DD-PBE0 run on interstitial N2 molecule in amorphous In-Ga-Zn oxide (In:Ga:Zn = 1:1:4), at a site beside a void where it rests at charge 0 as an N2 molecule, with N bonded to Zn at 2.44 Å, and N bonded to no metal, Fermi level at the conduction band minimum, against N2 gas (remark: a learned potential made the glass; not checked against measurements; without dispersion; one site in one model) finished: formation energy at charge 0 = 1.17 eV
optB88-vdW//rev-vdW-DF2 run on CHCHCHC on I-precovered Rh(111) (3.0 I/nm²), 1.01 nm² cell (remark: the same calculation in rev-vdW-DF2 missed its lab check on clean surfaces) finished: formation energy (reference species: CH4(g), H2(g)) = 4.03 eV, change in adsorption energy relative to the clean surface (positive = weaker binding) = 0.15 eV
HISS run on substitutional nitrogen impurity (N_O) in an amorphous oxide of In and Zn in the atomic ratio 1:2, at an O site originally bonded to Zn at 1.96 Å, Zn at 2.03 Å, In at 2.06 Å, In at 2.46 Å, Fermi level at the conduction band minimum, against ½N2 and ½O2 (remark: a learned potential made the glass; not checked against measurements, and a related check on crystals missed; one site in one model) finished: formation energy at charge +1 = 5.56 eV, formation energy at charge -1 = 3.72 eV
DD-PBE0 run on F on O's site in amorphous In-Ga-Zn oxide (In:Ga:Zn = 5:1:3), at an O site originally bonded to Zn at 2.06 Å, In at 2.09 Å, In at 2.12 Å, In at 2.46 Å, Fermi level at the conduction band minimum, against ½F2 and ½O2 (remark: a learned potential made the glass; not checked against measurements; one site in one model) finished: formation energy at charge +1 = -1.13 eV, formation energy at charge -1 = 0.09 eV